Simulation summary

compound, space group, case, theory, remark, result
Si vacancy with 4 added H near the amorphous SiO2/amorphous InGaZnO4 interface, -, "within non-crystalline SiO2, 1.8 Å from interface no. 1", HSE06, one site in one model, total spin magnetization in charge state 0 0.00 μ_B
HfZrO4 (HZO), "P-1, #2", "substitutional Ca on the Hf site, ordered phase of the alloy", r2SCAN, -, Bader charge on Ca for defect charge state q = 0 1.57 e; Bader charge on Ca for defect charge state q = -2 1.57 e
clean InSb (110) facet, -, "neutral Ga atom on In's site, 1.80 nm² surface cell", r2SCAN+rVV10, -, mean Ga–host bond length ⟨d⟩ at a site in the outermost atomic layer 2.64 angstrom; ⟨d(Ga–host)⟩ for Ga in atomic layer 2 2.68 angstrom; mean Ga–host bond length with Ga two atomic layers below the topmost layer 2.68 angstrom; fourth-layer mean Ga–host bond length 2.68 angstrom; d_avg of the Ga–host bonds with Ga in atomic layer 6 2.68 angstrom
AlN (aluminum nitride), -, "complex of substitutional S on the N site and substitutional Zn on the Al site, charge +1, spin 1/2, about Cs symmetry, nucleus: Al with 4 N at 1.87 to 1.91 Å, 1.91 Å from the atom with the most spin, mean of 2 alike", r2SCAN on HSE06 geometries, -, aluminum-27 nuclear quadrupole coupling eQV_zz/h 4.79 MHz; atomic spin population (Voronoi partitioning) -0.003 electrons
added V atom in a-MoN, -, "atom relaxed after insertion at the largest voids, unweighted mean over sites", RPBE on r2SCAN geometries, the same calculation in r2SCAN missed its lab check; a learned potential made the glass; single hops understate the barrier to diffusion, "smallest single-jump activation barrier 1.11 eV; dissolution energy at the saddle point of the lowest-barrier hop, relative to bulk V 0.36 eV"
a (100) superlattice of rutile TiO2 and ZrO2, -, "7 and 1 cation planes in turn, stress-free, space group P2, the ideal rutile cell's axes, single domain at 0 K and fixed strain", r2SCAN+rVV10 with PBEsol's Born charges and ε∞, "this method missed its lab check; the rutile cell can't hold a distortion that may lower it; functionals disagree on whether it's polar; the cell is polar, so this may be a frozen ferroelectric's response; undoped rutile TiO2 comes out much too soft", ⟨εs⟩ 1250; static dielectric constant perpendicular to the layers 164; total (electronic + ionic) dielectric constant along a 164; εb(0) 232; static εr along c 3350
F_O in low-density a-InGaZnO4 (5.24 g/cm³), -, "O site with d(O–Zn) = 2.00 Å and d(O–In) = 2.04, 2.05 Å in the defect-free cell", HSE06 (relaxed in HSE06), a learned potential made the glass; not checked against measurements; one site in one model, "Fermi level, counted upwards from the conduction band minimum, at which the ion takes two electrons and parts into a neutral O vacancy and a distant ion (charge +1) 0.30 eV"
α-cristobalite SiO2(101) with a single-silanol surface concentration of 4.9 × 10¹⁴ cm⁻², -, "reaction O-Zr(C5H5)(OH)2* + H2O → O-Zr(OH)3* + CpH (co-reactant's ligand exchange; following O-H* + ZrCp(NMe2)3 → O-Zr(C5H5)(NMe2)2* + HNMe2 and then O-Zr(C5H5)(NMe2)2* + H2O → O-Zr(C5H5)(NMe2)(OH)* + HNMe2 and then O-Zr(C5H5)(NMe2)(OH)* + H2O → O-Zr(C5H5)(OH)2* + HNMe2; the grafted Zr is bonded to one O of the surface), 1.63 nm² supercell", r2SCAN+rVV10, this method missed its lab check on barriers; a higher saddle may lie on the way; a lower path may exist, "activation energy Ea measured from the adsorbed state 1.10 eV; ΔETS (vs. separated reactants) 0.27 eV; Ea,rev (from adsorbed products) 0.52 eV; overall kinetic barrier (largest E_later − E_earlier over all pairs of states, counting desorption) 1.17 eV"
"the aqueous cleavage of the Si-O bond of SiF-O at a corner of the prism Si6O9, on the edge between its two triangles, whose other corners bear H (a cluster model of SiO2) by water (helped by H3PO4)", -, "3 further explicit waters, etchant at 1 mol/L, associative path", ωB97M-V/C-PCM//B3LYP-D4, this method missed its lab check, "free energy of activation ΔG_act (25 °C, max. rise from reactants or any prior minimum) 71.3 kJ mol⁻¹; common logarithm of the transition-state theory (TST) rate per bond per second in 1 molar etchant at 25 °C 0.3"
beta-ZrF4 (-111), -, "ligand transfer F* + HCOOH → HCOO* + HF, which hands HCOO to a top Zr atom (originally bonded to 6 F), 1.80 nm² surface cell", ωB97M-V//r2SCAN+rVV10, not checked against measurements; the product has a lower form, ΔE (separated reactants → separated products) 0.60 eV; desorption energy (E_des) of the gas-phase product 0.30 eV
amorphous gallium-zinc oxide (5:1 Ga:Zn), -, "O atom (bonded to 2 Ga and 1 Zn; 3.24 Å from the defect) at an O vacancy (charge 0; the missing O was bonded to 2 Ga and 1 Zn; nearest metals Ga at 1.3 Å, Zn at 1.8 Å, Ga at 2.4 Å, Ga at 2.9 Å and Zn at 3.5 Å)", LAK on r2SCAN geometries, such values missed their lab check; a learned potential made the glass, ¹⁷O quadrupolar coupling constant C_Q 5.54 MHz
monoclinic hafnium dioxide, "P2_1/c, #14", "complex of substitutional Al on the Hf site and substitutional Lu on the Hf site, charge -1, spin 1/2, about C1 symmetry, nucleus: Hf with 7 O at 2.03 to 2.28 Å, 3.72 Å from the atom with the most spin", HSE06, this charge is never the stable one; the isotropic part lacks core polarization, isotropic hyperfine coupling constant of ¹⁷⁷Hf -3.81 MHz; dipolar ¹⁷⁷Hf hyperfine coupling constant T (A∥ = a_iso + 2T) 1.04 MHz
a-In-W-O (In:W = 5:1) containing an H_i defect, -, "165-atom supercell, sample 1", HSE06 (relaxed in HSE06), "a learned potential made the glass; the activation energy is too high, to judge by measurements on In-Ga-Zn oxides", "Em (long-range, from the deepest site), q = +1 1.40 eV"
the reaction AlH(CH3)2* → Al(CH3)2* + H* on Al/Sc-terminated Al3Sc(111) precovered with 4.3 N(CH3)2 per nm², -, 1.16 nm² cell, harmonic transition-state theory on RPBE//rev-vdW-DF2, -, "log₁₀ of the forward rate constant kf (s⁻¹) at 200 °C 8.8; log₁₀ of the forward rate constant kf (s⁻¹) at 300 °C 9.5; log₁₀ of the forward rate constant kf (s⁻¹) at 400 °C 9.9; log10 kb (s⁻¹ per site, unit coverages) at 300 °C 10.4"
the reaction H2* → 2 H* on Ru(10-15) precovered with 1.8 chd per nm², -, "1.69 nm² cell, chd: 1,3-cyclohexadiene", RPBE//rev-vdW-DF2, an adsorbed state may be short-lived; it may split as it lands, transition-state energy relative to the adsorbed reactant 0.01 eV
reactant complex of the gas-phase protolysis Si(CH3)3(N(CH3)2) + CH3C(O)OH → Si(CH3)3(OC(CH3)(O)) + HN(CH3)2, -, spin multiplicity 1, r2SCAN-D4//ωB97X-D3(BJ), not checked against measurements, ΔH(298 K) relative to separated reactants -49.2 kJ mol⁻¹
FePd (iron palladium), "P4/mmm, #123", "cleavage along the (001) plane, L1_0 phase, Fe/Pd terminations, interlayer spacing of 1.86 Å at the cleavage plane", PBEsol, -, maximum atomic moment m_max at a rigid cleavage opening of 0.15 Å 2.91 μ_B; maximum atomic moment m_max at a rigid cleavage opening of 0.3 Å 2.93 μ_B; maximum atomic moment m_max at a rigid cleavage opening of 0.45 Å 2.95 μ_B; maximum atomic moment m_max at a rigid cleavage opening of 0.6 Å 2.97 μ_B; maximum atomic moment m_max at a rigid cleavage opening of 0.8 Å 2.98 μ_B; maximum atomic moment m_max at a rigid cleavage opening of 1.05 Å 2.99 μ_B
O vacancy near the SiO2/4H-SiC(1-100) interface, -, "interface 1, depth 0.4 Å into a-SiO2, 2 silicon neighbors", TASK, one site in one model; one charge is only metastable; its rebonding leaves an atom further out short of a bond; involves a charge that breaks a bond of the interface's own; the same calculation in HSE06 missed its lab check, -1/-2 trap level above the valence band edge of 4H-SiC 3.08 eV
pristine Al(111), -, "ordered monolayer of the phosphonic acid C12H27O3P (R-PO(OH)2 → RPO3* + H2, R = dodecyl), surface density 4.15 molecules per nm², 2 in each cell", BEEF-vdW on rev-vdW-DF2 geometries, not checked against measurements; a thicker slab binds a little more weakly, reaction energy per molecule relative to the uncoated surface and gas-phase molecules (negative = favorable) -3.77 eV
bare Ir(111) surface, -, "band of the C-H stretch of CH3 bonded to N (the lower in wavenumber of 2 such; 3 modes per cell) at the reacting site after the step Hf(NMe2)4 → Hf(NMe2)3* + NMe2*, cell area 1.0 nm²", r2SCAN+rVV10, not checked against measurements; the product may have lower forms, IR intensity per cell with the field normal to the surface 0.5 km/mol
"hydroxyl-terminated α-Al2O3(0001), 15.3 bridging OH per nm²", -, "reaction O-H* + AlMe3 → O-AlMe2* + CH4 (first ligand exchange), 1.37 nm² surface cell", r2SCAN+rVV10, not checked against measurements, "reaction energy at the most stable site found, from separated reactants to separated products -2.67 eV"
cubic boron arsenide, -, "substitutional vanadium on the B site, lowest-energy configuration for each charge state", HSE06, not checked against measurements, "defect relaxation volume in charge state -1 at EF = E_VBM 12.0 Å3; V_rel (q = -1, EF = CBM) 13.1 Å3; strain derivative of the defect formation energy, dE_f/dε, for biaxial tension in the (001) plane, q = -1, EF at the VBM -166 meV/%; dE_f/dε for uniaxial stress ∥ [110] (ε > 0 in tension, q = -1, EF = E_VBM, min. over orientations) -83 meV/%; maximum strain derivative of the defect formation energy over orientations, uniaxial tension along [110], charge state -1, Fermi level at the VBM -80 meV/%"
rhombohedral yttrium oxyfluoride, -, "substitutional Br on the F site, under the most favourable growth conditions for the dopant, Δμ_Br = -3.09 eV and Δμ_F = -6.04 eV relative to the elemental phases", r2SCAN with HSE06 band edges, not checked against measurements, defect formation energy of the +2 charge state for EF at the valence band edge 1.12 eV; defect formation energy of the 0 charge state for EF at the valence band edge 3.21 eV; formation energy with the Fermi level at midgap 3.21 eV
hexagonal lanthanum(III) oxide, "P-3m1, #164", "complex of substitutional F on the O site and a vacant O site, charge -3, spin 1, on the O site with 6 La at a mean 2.73 Å and the O site with 4 La at a mean 2.39 Å, about C1 symmetry, nucleus: La with 6 O at 2.41 to 3.16 Å, 3.75 Å from the atom with the most spin", HSE06, the ground state is unsure, atomic spin population (Voronoi partitioning) 0.231 electrons; s-projected spin magnetization within the atom's PAW sphere 0.003 electrons; PAW-sphere p spin population of the atom 0.010 electrons; Nd↑ − Nd↓ in the atom's PAW sphere 0.080 electrons; f-electron spin density integrated over the atomic PAW sphere 0.011 electrons
"an extra Ir atom in hydrogenated amorphous silicon, with 10% H", -, Fermi level at mid-gap, r2SCAN, not checked against measurements; a learned potential made the glass; no lower charge was tried; an electronic state is unsure, equilibrium charge state 0.00 e
bixbyite yttrium(III) oxide, -, "substitutional Ge on the Y site, 6-fold O-coordinated Y site, mean distance 2.28 Å, total magnetic moment 0 μB for q = +1 and 1 μB for q = 0", HSE06, "one charge is never the lowest (negative U); other motions may carry the capture; the carrier changes its orbital on the way; one vibration describes it poorly; the host also self-traps holes; from an extrapolated curve; such barriers missed their lab check, and real ones can be far lower", "Eb (Marcus), hole capture, q = 0 0.54 eV"
"WSe2 (2H polytype, P63/mmc) containing 6.7×10²⁰ V atoms per cm³ on 4.17% of its W lattice sites", -, "bulk layered crystal, ordered array of neutral dopants, lattice fixed at undoped r2SCAN+rVV10, site symmetry -6m2", r2SCAN+rVV10, not checked against measurements; the moment in the relaxation may come from a coarse k-mesh, supercell magnetic moment per dopant atom 0.29 μ_B
individual Hf atom on an uncovered GaN(10-10) substrate, -, -, r2SCAN+rVV10, "a lower site may have been missed; the adatom is metastable, as it's lower once it enters or rearranges the surface", nearest-neighbour distance to N at the preferred adsorption site 1.99 angstrom; elevation above the unadsorbed surface's outermost atom at the energetically lowest site 1.42 angstrom; QTAIM (Bader) charge at the minimum-energy site 1.41 e; absolute Hirshfeld spin moment of the adatom at its most stable site 0.75 μ_B
Ti (titanium), "P6_3/mmc, #194", La substituting for Ti at the I2 intrinsic stacking fault on (0001), r2SCAN, -, "distance between lanthanum and its closest atom, for La on the site nearest the fault plane 2.996 angstrom; shortest interatomic distance to La at a site far from the fault 3.026 angstrom; ΔV_rel at a site remote from the fault plane 13.0 Å3"
amorphous gallium-zinc oxide (2:1 Ga:Zn), -, "O atom (bonded to 2 Ga and 1 Zn at 1.83 to 1.91 Å), quenched structure 7, no defects", r2SCAN, such values missed their lab check; a learned potential made the glass, ¹⁷O quadrupolar coupling constant C_Q 3.98 MHz; asymmetry parameter of the nuclear quadrupole interaction 0.62
single W adatom at a densely packed step edge of Rh(100), -, -, r2SCAN+rVV10, "the adatom is metastable, as it's lower once it enters or rearranges the surface; the program warned about an electronic state; the slab's magnetism may be an artefact", "adsorption energy difference between the foot of the step and the terrace (step minus terrace, negative if the step is favored) -0.413 eV"
InAl7N8, "Cm, #8", "substitutional Re on the Al site, ordered-alloy cell, site 4b, N coordination number 4, mean interatomic distance to these N atoms 1.90 Å", HSE06, "spin-orbit coupling matters here, and is left out; less sure for a partly filled d or f shell; a charge may not be stable; the host's gap may be too narrow", charge-state transition level (+3/+4) referenced to the VBM 0.12 eV; charge-state transition level (+3/+4) under the CBM 4.42 eV